When ScPtGa (space group P6_3/mmc, #194) (on the lattice of TiPtGa) is calculated with r²SCAN+SOC, the electronic density of states near the Fermi level (within about 0.2 eV) is 0.369 states/eV per atom.
When BaCaMo2N2 (space group P-4m2, #115) is calculated with HSE06, the electronic density of states near the Fermi level (within about 0.2 eV) is 0.262 states/eV per atom.